{"compound": "BaPd2SnSb", "space_group": "P-1", "method": "DFT (r2SCAN)", "density of electronic states g(E) within roughly 0.4 eV on either side of the Fermi level [states/eV per atom]": 0.501}
{"compound": "Ti3Mo3Ge2Si", "space_group": "P-62m", "system": "(10-10) surface, 12.0 Å film", "method": "DFT (r2SCAN)", "WF [eV]": 4.20}
{"compound": "Ca₂SF₂", "system": "film, in (112̄0) orientation,, about 10 Å thick (on the ordered crystal's own axes)", "method": "hybrid DFT (HSE06)", "calculated Eg^dir [eV]": 3.968}
{"compound": "ZnWO₄", "system": "film, in (001) orientation,, about 8 Å thick ({101} on the underlying tetragonal axes), with Se for the outermost O", "method": "hybrid DFT (HSE06)", "CBM depth below vacuum [eV]": 5.60}
{"compound": "Nb₂VCN₂", "space_group": "P3m1", "system": "neutral vanadium vacancy (Vac_V) (next to 6 N), 48-atom cell", "method": "DFT (r2SCAN)", "density of electronic states g(E) within roughly 0.4 eV on either side of the Fermi level [states/eV per atom]": 0.420, "spin polarization near EF [%]": 9.71, "M_tot per cell [μ_B]": 3.088, "maximum local spin moment [μ_B]": 0.737}
{"compound": "HfTiSi", "space_group": "P6̄2m", "method": "WC", "remark": "doubtful: it includes the strain energy of another functional's geometry", "ΔEf [eV/atom]": -0.79}
{"compound": "KLi3Ta4O12", "space_group": "Im-3", "method": "DFT-PBEsol", "cell length a [Å]": 7.609}
{"compound": "ordered CdS₀.₆Se₀.₄ (100) surface", "space_group": "Immm", "system": "7.7 Å film", "method": "DFT (LDA)", "CBM depth below vacuum [eV]": 5.24}
{"compound": "ZrIr₂In", "space_group": "P4/mmm", "system": "neutral zirconium vacancy (VZr), 32-atom cell", "method": "r2SCAN+SOC", "density of electronic states g(E) within roughly 0.4 eV on either side of the Fermi level [states/eV per atom]": 0.344}
{"compound": "Pd₂P", "space_group": "Fm3̄m", "method": "r2SCAN+D3(BJ)-ATM", "atomic volume [Å³ per atom]": 15.2}
{"compound": "Ti₈ZnSb₂ (001) surface", "space_group": "C2/m", "system": "19.1 Å film", "method": "hybrid DFT (HSE06)", "density of electronic states g(E) within roughly 0.2 eV on either side of the Fermi level [states/eV per atom]": 0.699}
{"compound": "Sr2AgCu3As4", "space_group": "P-4m2", "system": "neutral Ag-on-Cu antisite (4-fold site), 30-atom cell", "method": "DFT (r2SCAN)", "average outward relaxation of the first-neighbor shell around the defect [Å]": 0.123, "maximum displacement of a host atom from its unrelaxed position [Å]": 0.126}
{"compound": "CaPtAs", "space_group": "P6̄m2", "method": "r2SCAN+SOC", "density of electronic states g(E) within roughly 0.2 eV on either side of the Fermi level [states/eV per atom]": 0.519}
{"compound": "Ni₂MnFe", "space_group": "C2", "method": "SevenNet-0 (machine-learned potential)", "Debye temperature from elastic constants [K]": 360.5}
{"compound": "Ag₄Al₃", "space_group": "P1", "method": "SCAN+rVV10", "density of electronic states g(E) within roughly 0.4 eV on either side of the Fermi level [states/eV per atom]": 0.293}
{"compound": "LaPd₂Ga", "space_group": "R3̄m", "method": "DFT-PBEsol", "remark": "without LO-TO splitting", "highest Γ-point phonon frequency [cm⁻¹]": 197}